First-principles data

hybrid DFT (HSE06) gives chromium incorporated on the aluminum sublattice (Cr_Al) (site 2 of 2) in CaAl2O4 (calcium aluminum oxide) [P2_1/m] (1 in every 8 substituted) a lattice parameter a of 5.572 Å, a lattice parameter b of 3.788 Å, a c-axis length of 7.061 Å, a mean distance between the dopant and its 6 nearest neighbours of 1.952 Å and a ΔV/V (per-atom volumes) of 1.240 %.
GLLB-SC gives ZrSnS4 [C2/c] a CBM effective mass of 0.67 m₀.